Compound, Symmetry, System, Theory, Remark, Energy of formation [eV]
Ge2SbSe3, P-1, "neutral Se vacancy (next to 3 Ge), 36-atom cell, from the pure elements", PET-OMat-S (machine-learned potential), doubtful: it includes the strain energy of another functional's geometry, 1.27
FeAs₂O, Pmc2₁, "Oᵢ⁰, vs. pure elements, 32 atoms/cell", r²SCAN+rVV10, -, -1.96
Hf₂MoFe₃, R3̄m, "Mo_Hf⁰, vs. pure elements, 24 atoms/cell", SevenNet-0 (machine-learned potential), not the ground state, 1.08
InSn₂Se₄, I4̄2d, "Sn_In⁰, vs. pure elements, 28 atoms/cell", PBEsol, -, 0.53
hP16-WB3, P63/mmc, "neutral W vacancy (site 2 of 2), 48-atom cell, B-rich", AM05, doubtful: it includes the strain energy of another functional's geometry, 4.18
CsNa₂SbSe₄, I4̄2m, "Sb_Na⁰, vs. pure elements, 32 atoms/cell", HSE06, doubtful: it includes the strain energy of another functional's geometry, 3.46
Na2Te3Mo3O16, C2, "neutral O vacancy (site 1 of 8), 24-atom cell, from the pure elements", HSE06, -, 2.85
Sr₃PdSn₃Bi₂, P31m, "V_Sr⁰, vs. pure elements, 27 atoms/cell", SevenNet-l3i5 (machine-learned potential), -, 2.43
In3AlPSb3, Pmm2, "neutral P interstitial, 32-atom cell, from the pure elements", rMS-RPBEl, doubtful: it includes the strain energy of another functional's geometry, 1.85
GaAl₂BAs₄, Pmm2, "As_Al⁰, vs. pure elements, 64 atoms/cell", r2SCAN, -, 2.91
Y₃RuAl₃Sn₂, P31m, "Ru_Al⁰, vs. pure elements, 27 atoms/cell", PBEsol, -, 1.37
Rh2PdSn, I4/mmm, "neutral Pd vacancy, 32-atom cell, from the pure elements", PET-OMAD-S (machine-learned potential), -, 1.16
Ti₅Ru₆Zn, Immm, "V_Ru⁰ (next to 6 Ru, 6 Ti and 2 Zn), vs. pure elements, 24 atoms/cell", r2SCAN, -, 2.32
InGaN₂, Amm2, "V_N⁰ (site 3 of 5), vs. pure elements, 32 atoms/cell", r2SCAN, -, 1.82
Ti₈N₄O, P4̄m2, "V_Ti⁰ (next to 3 N), vs. pure elements, 26 atoms/cell", HSE06, doubtful: it includes the strain energy of another functional's geometry, 3.05
silicon diarsenide (SiAs₂), -, "V_As⁰ (site 3 of 4) in a sheet, 48-atom supercell, As-rich conditions", HSE06, -, 2.26
NaLiTa₂S₄, P3̄m1, "V_Li⁰, vs. pure elements, 72 atoms/cell", LDA, doubtful: it includes the strain energy of another functional's geometry, 1.67
CaB2SnO6, R-3, "neutral Ca vacancy, 40-atom cell, from the pure elements", MACE-MPA-0+D3(BJ) (machine-learned potential), -, 9.92
Ti₃AuH₃, Pm3̄n, "Ti_Au⁰, vs. pure elements, 28 atoms/cell", HSE06, doubtful: it includes the strain energy of another functional's geometry, 1.98
Mg₄Ag₂Cu, R3̄m, "V_Mg⁰ (13-fold site), vs. pure elements, 28 atoms/cell", r2SCAN, -, 1.22
SrCaY₄S₈, R3m, "V_Y⁰ (4-fold site), vs. pure elements, 28 atoms/cell", PET-OMat-S (machine-learned potential), "doubtful: the cells may differ in a second way, such as a distortion that only some of them made, so their differences needn't come from the stated change", 6.88
PtSnTa₂Se₈, P3m1, "V_Ta⁰ (site 1 of 2), vs. pure elements, 36 atoms/cell", PET-OMat-S (machine-learned potential), doubtful: it includes the strain energy of another functional's geometry, 2.88
Sn₂Pt₂SSe₇, P1, "Se_Pt⁰ (next to 6 Se), vs. pure elements, 36 atoms/cell", PET-OMAD-S (machine-learned potential), doubtful: it includes the strain energy of another functional's geometry, 1.67
Zr3NbSi4C8, Pm, "neutral Si vacancy (site 4 of 4), 32-atom cell, from the pure elements", r2SCAN, -, 3.87
ZnO, P3m1, "neutral O interstitial, 30-atom cell, O-rich", r²SCAN+D3(BJ), -, 1.89
Ca3InN3, Cmcm, "neutral N interstitial, 28-atom cell, from the pure elements", PBEsol, -, 0.83
Sr₂Bi₃, Pnna, "Oᵢ⁰, 40-atom supercell, Bi-rich conditions", LDA, doubtful: it includes the strain energy of another functional's geometry, -3.15
Ti₄NbAl₅, Cm, "Nbᵢ⁰, vs. pure elements, 30 atoms/cell", r²SCAN+D3(BJ)-ATM, doubtful: a label or description may not fit the structure that was computed, 2.44
ScRhCoSi₂, I4̄m2, "Si_Co⁰, vs. pure elements, 25 atoms/cell", PBEsol, -, 1.30
Ga₃Al₂P₂As₃, Cm, "V_As⁰ (next to 3 Al and 1 Ga), vs. pure elements, 30 atoms/cell", r2SCAN, -, 4.24
Rb₂GeCl₄Br₂, I4/mmm, "V_Rb⁰, vs. pure elements, 36 atoms/cell", HSE06, doubtful: it includes the strain energy of another functional's geometry, 5.78
YWN3, R3c, "neutral Y-on-W antisite, 40-atom cell, from the pure elements", MACE-MPA-0 (machine-learned potential), -, 1.77